DFT results

| Formula | System | Theory | Remark | Reactive adsorption energy from the gas (negative if exothermic) [eV] |
|---|---|---|---|---|
| SiH(NMe2)3 adsorbed on bare Si(100), with buckled dimers (p(2×2)) | coverage 0.85 per nm², reacted: split into SiC4H13N2 (on Si) and C2H6N (on Si), 1 Si-N bond opened | RPBE-D3//r2SCAN+rVV10 | the same calculation in r2SCAN+rVV10 missed its lab check; other products may be lower | -2.67 |